1. hydroxyl-covered monoclinic ZrO2(-111) with a bridging OH density of 4.5 × 10¹⁴ cm⁻², F atom (bonded to C; one of 2 alike) of intact adsorbed hexafluorobutadiene, 0.75 nm⁻² coverage: r2SCAN+rVV10 F–C bond length 1.31 Å, z coordinate relative to the highest non-hydrogen atom of the slab without adsorbate 3.5 Å